Calculated properties

Task: estimate the DFT-r2SCAN result for the recoil ejection of OH from the surface of hydroxylated α-Al2O3(0001), with 15.3 bridging OH per nm² (center-of-mass impulse on OH along the outward normal, with its O atom 0.86 Å below the highest atom and 2 O-Al bonds to the substrate, cell area 1.37 nm², T = 0 K).
Answer: mean length of its O-Al bonds to the surface (before the kick) 1.86 Å, O-H bond length within the group (before the kick) 0.97 Å, total Bader charge of the group before recoil -0.85 e, Bader charge on the kicked O atom before the kick -1.52 e and average QTAIM charge of the Al atoms directly bonded to it before the impulse 2.50 e